First-principles data

formula; space group; case; theory; remark; ΔH_f [eV/atom]; measured
AlAg₅; P2/m, no. 10; -; PET-MAD-S 1.6 (machine-learned potential); -; 0.0; -
W₅Na₃; R32, no. 155; -; DFT (PBE); -; 1.4; -
Sn₂TiO₆; C2, no. 5; -; DFT (PBE); doubtful: it includes the strain energy of another functional's geometry; -2.0; -
HfTiCN; P4mm, no. 99; -; DFT-LDA; doubtful: it includes the strain energy of another functional's geometry; -1.6; -
PbSnBa₂S₄; P2₁, no. 4; -; DFT (PBEsol); doubtful: it includes the strain energy of another functional's geometry; -1.3; -
Bi₄Sb₄S₆Te₅Se; Pm, no. 6; -; SevenNet-0+D3(BJ) (machine-learned potential); -; -0.3; -
HfTiSe2Te2; P2/m; sheet, 1 layer; MACE-MPA-0 (machine-learned potential); doubtful: it includes the strain energy of another functional's geometry; -1.0; -
barium disulfide; C2/c, no. 15; -; PBE+D4; doubtful: it includes the strain energy of another functional's geometry; -1.6; -
PbMg₃Ag₄Pt₄; Pmm2, no. 25; -; MACE-MPA-0 (machine-learned potential); -; -0.2; -
InCuNa₂P₂; P-4m2, no. 115; -; PET-OMat-S (machine-learned potential); -; -0.3; -
Zn₂Mg₂CaBa; Amm2, no. 38; -; SevenNet-0 (machine-learned potential); -; -0.2; -
FeB-type TiSi; Pnma; -; r2SCAN meta-GGA; doubtful: it includes the strain energy of another functional's geometry; -0.8; formation enthalpy -39.2 kcal/mol (orthorhombic)